Calculated properties

SrLaI2Br2 in C2/c by r2SCAN+rVV10 -> distance between the nearest strontium and bromine atoms 3.12 Å, distance between the nearest lanthanum and bromine atoms 3.13 Å, distance between the nearest strontium and iodine atoms 3.34 Å